Simulation summary

We ran ωB97X-D3(BJ) on the transition state of the gas-phase reaction Hf(N(CH3)2)3Cp + SiH(NH2)3 → HfH(N(CH3)2)2Cp + Si(NH2)3(N(CH3)2) (singlet path, step 1 of 2; second reactant: a molecular model of a hydride on nitride; surface modeled: silicon nitride) and found that its Si-N distance (bond that the reaction forms) is 2.70 Å and its Si-N Mayer bond order (bond that the reaction forms) is 0.10.

When the reaction BN(C(CH3)(NCH3))(CH3)* → Me-amd* + B* on Ru(10-15) (Me-amd: N,N'-dimethylacetamidinate) is calculated with RPBE//rev-vdW-DF2, the activation barrier from the adsorbed reactant is 0.88 eV.

When the gas-phase dissociation Ir(allyl)(CO)3⁺ → Ir(CO)3 + allyl⁺ is calculated with ωB97M-V//ωB97X-D3(BJ) (remark: not checked against measurements), the dissociation energy at 0 K is 3.45 eV.

When a substitutional tantalum impurity (TaSi) in diamond cubic silicon (1 × 10^20 defects per cm^3, each with charge -1 and 2 unpaired electrons, no phonon scattering by free carriers) is calculated with PBEsol (partly with r2SCAN force constants) + T-matrix and Boltzmann transport (remark: the same calculation in r2SCAN missed its lab check on dopants that give free carriers; leaves out scattering by the defect's spin or reorientation; from a small supercell, whose images affect the defect strongly), the mean phonon-defect scattering rate (1 THz) is 2.4 ns⁻¹, the mean phonon-defect scattering rate (1.5 THz) is 120 ns⁻¹, the mean phonon-defect scattering rate (2 THz) is 140 ns⁻¹, the mean phonon-defect scattering rate (3 THz) is 200 ns⁻¹, the mean phonon-defect scattering rate (4 THz) is 150 ns⁻¹ and the mean phonon-defect scattering rate (6 THz) is 120 ns⁻¹.

We ran ωB97M-V//ωB97X-D3(BJ) on the dissociation of RhOF into RhO and F in the gas phase (remark: not checked against measurements) and found that its bond dissociation energy at 0 K is 4.12 eV.

We ran LAK on r2SCAN geometries on Ta-substituted ZnO (P63mc, Zn-site dopant fraction 2.08%, dopant density 8.8×10²⁰ cm⁻³) (ordered doping, neutral 3m-symmetry centers, lattice parameters constrained to undoped r2SCAN values, excluding spin-orbit coupling) (remark: the same calculation in HSE06 missed its lab check) and found that its Fermi level above the valence band edge is 2.689 eV, its rise of the absorption edge is 1.342 eV, its optical effective mass of the electrons is 0.510 m_e and its unscreened plasma energy is 1.54 eV.

We ran ωB97M-V//ωB97X-D3(BJ) on the gas-phase dissociative ionization e⁻ + Y(vinyl)Cl2 → Y(vinyl)Cl⁺ + Cl + 2 e⁻ (remark: not checked against measurements) and found that its thermochemical threshold energy at 0 K is 11.33 eV.

We ran HSE06-D3(BJ)//r2SCAN+rVV10 on the reaction N-H* + RuO4 → N-RuO3(OH)* on amorphous Si2N2O (1.7 NH2/nm², 3.4 OH/nm², 3.4 NH/nm²) (simulation cell cross-section 1.18 nm²) (remark: not checked against measurements; its edge-sharing tetrahedra may be unusually reactive; one patch of a glass that a learned potential made; the slab has a lower form) and found that its reaction energy (from the separated reactants to the adsorbed products) is 0.36 eV.